First-principles data

formula; space group; case; method; remark; result; experimental value
beta-Ge3N4; -; C_{N} (site 2 of 2), 1 of 16 replaced; PBE0@PBE; doubtful; theoretical widest gap near the Fermi level 2.507 eV; -
SnSSe; -; neutral Se vacancy in a sheet, 36-atom cell; PBE; -; "theoretical widest gap near the Fermi level 0.956 eV; theoretical gap between filled and empty levels 0.000 eV"; -
rocksalt InP; -; (001) face, film thickness 16.4 Å; r2SCAN; -; surface energy 0.47 J/m²; InP (F-43m): surface energy 0.86 J/m² (single crystal, (110) face, indentation bend fracture)
SnSi5Ge6; Pm; neutral V_{Si} (site 5 of 5), 24-atom cell, μi = μi(pure element); MACE-MPA-0 (machine-learned potential); -; formation energy 1.81 eV; -
Ga4Al3InO12; R3; -; MACE-MPA-0 (machine-learned potential); -; "shear modulus (Hill average) 93.46 GPa; Young's modulus (Hill average) 242.7 GPa; highest zone-centre vibration of the computed cell 696.0 cm⁻¹; energy of mixing from GaAlO3 and GaInO3 in the R-3 structure 32.48 meV/atom; Poisson's ratio (Hill average) 0.298; longitudinal speed of sound in a polycrystal 7.617 km/s"; -
antifluorite Rb2Se; Fm-3m; (111) surface, 18.4 Å film; PBE+D3(BJ); -; surface energy 0.23 J/m²; -
B1 CdSe; -; -; PW91; doubtful; density of states within about 0.2 eV of the Fermi level 0.189 states/eV per atom; -
BaInBO3F2; P-62c; neutral V_{Ba}, 48 atoms/cell; PBEsol; -; "net spin moment of the cell 2 μB; largest spin moment on one atom 0.073 μB"; -